cubic Fr₂BaSrF₆ (Fm3̄m) by HSE06+BSE → refractive index at 589 nm with excitons 1.571
tetragonal Mg₂ZnO₃ (I4/mmm), pressurized to 16 GPa by HSE06+BSE → refractive index at 589 nm with excitons 1.861
InAlO3 (R3m), +1.5% uniaxial strain along [11-20] by HSE06+BSE → refractive index at 589 nm with excitons 1.982
trigonal lanthanum oxide (La₂O₃) (P3̄m1), pressurized to 8 GPa by HSE06+BSE → refractive index at 589 nm with excitons 2.238; vs experiment: La2O3 (P-3m1) at ambient pressure: refractive index 2.03 (at 589 nm)
monoclinic Sr₂Ga₂Al₂TeS₇ (Cm) by HSE06+BSE → refractive index at 589 nm with excitons 2.526
tetragonal CdSiN₂ (I4̄2d) by G0W0+BSE → refractive index at 589 nm with excitons 2.409
zinc-blende magnesium selenide (F4̄3m), biaxially strained by +3% in the (001) plane, cell otherwise fixed by HSE06+BSE → refractive index at 589 nm with excitons 2.494; vs experiment: unstrained MgSe (phase not stated): refractive index 2.44 (at 589 nm)
2H-silicon carbide (P6₃mc) by HSE06+BSE → refractive index at 589 nm with excitons 2.731; vs experiment: refractive index 2.6686 (2H, at 500 nm)